First-principles data

- La₂O₃(0001) (hexagonal, hydroxylated, 10.0 OH/nm²), Cl atom (bonded to Hf) of intact adsorbed HfCl4, coverage 0.83 per nm²: r²SCAN ΔSCF on r²SCAN+rVV10 geometries (remark: not checked against measurements; one of several forms of this termination; the surface is metastable, as it has a lower form; a bond of the surface opens) initial-state contribution to the Cl 2p3/2 core-level shift relative to Cl bonded to Hf in gas-phase HfCl₄ -3.53 eV
- pristine monoclinic HfO₂(1̄11), Cl atom (in Cl5W; bonded to W; Cl-W 2.26 Å; one of 2 alike) of reacted WCl6 (split into Cl5W (on Hf and O) and Cl (on Hf)), coverage 0.76 per nm²: r²SCAN ΔSCF on r²SCAN+rVV10 geometries (remark: not checked against measurements; other products may be lower) initial-state contribution to the Cl 2p3/2 core-level shift relative to Cl bonded to W in gas-phase WCl₆ -0.20 eV